Simulation summary

TaMoRh2 [P4/mmm], at 2.5 GPa by GGA-PBEsol → V/N 14.7 A^3/atom
CoAg4Cu5 [P3m1] by EAM (force field) → V/N 14.3 A^3/atom
Sr4Ca4Mg3Ag [P1], at 2 GPa by PET-OMAD-S (machine-learned potential) (remark: doubtful: the cells may differ in a second way, such as a distortion that only some of them made, so their differences needn't come from the stated change) → V/N 33.3 A^3/atom
Ag12In3Bi [Im-3m] by PET-OMAD-S (machine-learned potential) → compression modulus 92 GPa
CsClF [I4/mmm] by PBEsol+D3 → formation energy per atom -2.16 eV per atom
Sn2Se3 [R-3] by GGA-PBEsol → DOS within ~0.2 eV of EF 0.328 states/eV per atom
Ca2IrZnO6 [C2/m] by PET-OMat-S (machine-learned potential) → compression modulus 131 GPa
ErSnO [P4/nmm] by r²SCAN → formation energy per atom -2.34 eV per atom
LaAlGa2O6 [R-3] by MACE-MPA-0 (machine-learned potential) → compression modulus 137 GPa
Ba6ZrO8 [Fm-3m] by GGA-PBEsol → Hill-averaged Poisson ratio 0.280, longitudinal wave velocity of the polycrystalline aggregate 4.918 km/s, transverse sound velocity vt of the polycrystalline aggregate 2.719 km/s, ΘD (elastic) 330.9 K
Zr2FeRh [Cmmm] by r²SCAN → calculated bandgap 0.00 eV
scheelite ScVO4, +1% biaxial strain in the (001) plane by SevenNet-l3i5 (machine-learned potential) → strain energy 1.999 meV per atom, mean in-plane stress (negative in compression) 2.889 GPa
Sn2ZrS4Te2 [P-3m1] by OFR2 → calculated bandgap 0.00 eV
Fe3Ni [P2/m], +2% uniaxial strain along [100], other dimensions held by MS1 → DOS within ~0.2 eV of EF 0.649 states/eV per atom, Fermi-surface average of vF 3.943 10⁵ m/s, spin polarization near EF -52.21 %, largest single-site spin moment (m_max) 2.660 μ_B
W3MoS7Se, nanosheet by WC (remark: doubtful) → electron affinity χ 3.95 eV
Mg2Al2Se5 [P-3m1], +1.5% shear strain between [1-100] and [0001] by PBE0 → calculated direct gap Eg,dir 2.873 eV
HgGeS [P3m1] by v2-sregTM → strong-absorption onset (α = 10 μm⁻¹) 1.413 eV, reflectance (589 nm) 39.03 %, 589 nm refractive index 3.554, extinction coefficient κ (λ = 589 nm) 1.606, 193 nm refractive index 1.464, extinction coefficient κ (λ = 193 nm) 2.121
Au3Ag4Cu2Sb3 [P3m1] by r²SCAN → formation energy per atom 0.19 eV per atom
NpCuPO [P4/nmm] by rMS-RPBEl → DOS within ~0.2 eV of EF 1.341 states/eV per atom, spin polarization near EF 95.45 %, largest single-site spin moment (m_max) 3.244 μ_B
anti-CdI2-type Ti2O, -3% uniaxial strain along [1-100], other dimensions held by r²SCAN → DOS within ~0.2 eV of EF 0.323 states/eV per atom, Fermi-surface average of vF 4.162 10⁵ m/s, strain energy 13.78 meV per atom, axial stress under uniaxial loading (tensile positive) -11.92 GPa
La2Rh3Zn [R-3m] by r²SCAN → DOS within ~0.2 eV of EF 0.450 states/eV per atom, VRH shear modulus G 35.72 GPa, polycrystalline Young's modulus (Hill) 97.24 GPa, elastic modulus C11 170.2 GPa, elastic modulus C12 66.21 GPa, elastic modulus C13 94.92 GPa
TaMo2 [Fd-3m], on the lattice of TaCr2 by r²SCAN → mean distance to the closest neighbouring atom 2.577 Å, Mo-site bond length averaged over the 6 nearest neighbours 2.437 Å
TiBi [P63/mmc], started as P63/mmc by r²SCAN → V/N 23.6 A^3/atom
NiCu4Al2 [R-3m], +0.8% uniaxial strain along [11-20] by SevenNet-l3i5 (machine-learned potential) → strain energy 0.242 meV per atom, axial stress under uniaxial loading (tensile positive) 0.751 GPa